Calculated properties

Compound	Symmetry	Functional	Remark	Mixing energy relative to CaCuO2 and CaCoO2 in the Cmmm structure [meV atom⁻¹]
orthorhombic Ca2CoCuO4	Cmmm	r2SCAN+rVV10	doubtful: the cell and its end members may not have kept one structure	-17.12